Q: What does DFT-r2SCAN give for La2Fe17 [R-3m] (remark: doubtful: it includes the strain energy of another functional's geometry)?
A: The formation enthalpy is 0.15 eV per atom.

Task: estimate the MACE-MPA-0 (machine-learned potential) result for Ni2AgAl4 [R3m, #160].
Answer: elastic constant C44 38.12 GPa, VRH Poisson's ratio 0.347, longitudinal sound speed in the polycrystalline material 5.259 km s⁻¹, polycrystalline transverse sound velocity 2.545 km s⁻¹ and elastic Debye temperature θ_D 348.9 K